Simulation summary

When the reaction Mo(N(CH3)2)3* → Mo(N(CH3)2)2* + N(CH3)2* on Mo(110) is calculated with RPBE//rev-vdW-DF2 (remark: this method puts whole depositions too far uphill), the reaction energy with each species adsorbed separately is -0.64 eV.
We ran ωB97M-V//r²SCAN+rVV10 on the reaction AcOH → OAc* + H* (by O-H scission; AcOH = acetic acid) on amorphous HfO2 with 6.7 OH per nm² (1.19 nm² cell) (remark: not checked against measurements; one patch of a glass that a learned potential made; other bonds change too) and found that its ΔE_rxn (separated reactants → adsorbed products) is -1.49 eV.
We ran optB88-vdW//r²SCAN+rVV10 on the reaction SiMe3(NMe2) → SiMe3* + NMe2* (SiMe3(NMe2) = (dimethylamino)trimethylsilane) on bare Co(0001) (0.84 nm² cell) (remark: not checked against measurements) and found that its ΔE_rxn (separated reactants → adsorbed products) is -1.02 eV.
When the reaction Ru(chd)(CO)3 → Ru(chd)(CO)2* + CO* (Ru(chd)(CO)3 = tricarbonyl(1,3-cyclohexadiene)ruthenium) at a full inhibitor layer of butanal (bound by butanal → C4H7O* + ½ H2; 3.8 per nm²), less one molecule per cell, on pristine Ru(0001) (1.57 nm² cell) is calculated with r²SCAN+rVV10 (remark: not checked against measurements; the inhibitors move aside, over an unknown barrier), the ΔE_rxn (separated reactants → adsorbed products) is -3.32 eV.
We ran optB88-vdW//rev-vdW-DF2 on the elementary step Rh(CH3)(CO)2* + * → Rh(CO)2* + CH3* on Rh(211) (remark: this method puts whole depositions too far uphill) and found that its reaction energy with each species adsorbed separately is -0.26 eV.
We ran r²SCAN+rVV10 on the reaction GeCl2(g) → GeCl2* (addition to dangling bonds; the Ge atom bridges the two sites) at the two atoms of one dimer (bare Si and bare Si) on clean Si(001)-(2×1) (2.36 nm² cell) (remark: not checked against measurements; other bonds change too) and found that its reaction energy ΔE, separated reactants → product is -2.41 eV.
We ran optB88-vdW//rev-vdW-DF2 on the reaction Ir(acac)(CO)2* + O* → Ir(acac)(CO)* + CO2* on Ir(111) (acac: acetylacetonate) (remark: this method puts whole depositions too far uphill) and found that its reaction energy with each species adsorbed separately is 0.68 eV.
When the reaction Si-O + NH3 → Si-NH2 + H-O of one molecule with one Si-O bond in glassy SiO2 (at one 1.61 Å bond picked as typical, with the attacked Si bonded to 4 O, and the leaving O to 2 Si at an angle of 158° to the bond) is calculated with r²SCAN+rVV10 (remark: this method missed its lab check on reaction energies; a learned potential made the glass), the energy of the product minus that of the free molecule plus the empty glass is 0.97 eV.
We ran optB88-vdW//rev-vdW-DF2 on the rearrangement of Ti(NH)I* into Ti(HI)N* on the N/Ti termination of TiN(100) (remark: this method puts whole depositions too far uphill) and found that its reaction energy with each species adsorbed separately is 2.72 eV.
When the C6H6(a) + O(a) → cyclo[CCHCHCHCHCH](a) + OH(a) step on the W(110) slab is calculated with optB88-vdW//rev-vdW-DF2 (remark: not checked against measurements), the reaction energy with each species adsorbed separately is 1.23 eV.
We ran rev-vdW-DF2 on the reaction CoCp(CO)2* → Co(cyclo[CCHCHCHCH])(CO)2* + H* on Co/Si-terminated CoSi(100) (remark: this method puts whole depositions too far uphill) and found that its reaction energy with each species adsorbed separately is -0.24 eV.
When the splitting of Ti(CH3)2* into Ti(CH3)* and CH3* on the Al3Ti(110) surface with aluminum as the outermost layer is calculated with optB88-vdW//rev-vdW-DF2 (remark: this method puts whole depositions too far uphill), the reaction energy with each species adsorbed separately is 0.63 eV.